Ag6Al (R-3), (11-20) surface, 3.8 Å film by LDA => work function φ 4.5 eV
(010)-oriented NbVMo3 surface (Cmcm), 15.6 Å film by r2SCAN => work function φ 3.7 eV
ZrTi2Sn2Se10, substitutional Ga impurity at the Sn site in a sheet, 1 in 6 by PBEsol => work function φ 5.6 eV
PtSnNb2S8 (Pm), free-standing 2D crystal, 1 layer by LDA => work function φ 6.0 eV
(11-20)-oriented La2PtAl surface (R3m), 6.8 Å film by optPBE-vdW => work function φ 3.5 eV
(10-10)-oriented Hf6CuTe2 surface (P-62m), 19.5 Å film by r2SCAN+D3(BJ)-ATM => work function φ 3.7 eV
(001)-oriented Hf4NO surface (P21/c), 14.0 Å film by LDA => work function φ 3.3 eV
(010)-oriented Ti2NbB4 surface (Immm), 8.1 Å film by r2SCAN+SOC => work function φ 4.5 eV